{"formula": "Zr2WTaSi4", "sg": "#6", "xc": "DFT (LDA)", "mean distance from the Ta site to its 7 nearest neighbours [Å]": 2.661}
{"formula": "TaZr3Si2Ge2", "sg": "Pm", "xc": "DFT-PBE", "mean distance from the Ta site to its 7 nearest neighbours [Å]": 2.758}
{"formula": "HfTa3Si4", "sg": "#6", "xc": "DFT (LDA)", "mean distance from the Ta site to its 7 nearest neighbours [Å]": 2.630}
{"formula": "TaHfSi2", "sg": "#11", "xc": "DFT-PBEsol", "mean distance from the Ta site to its 7 nearest neighbours [Å]": 2.666}